Simulation summary

compound, case, functional, "Q_Bader(adsorbate), net [e]", work function shift upon adsorption [eV]
N2O adsorbed on a free sheet of graphene, "coverage 0.77 per nm², intact", r²SCAN+rVV10, -0.01, 0.00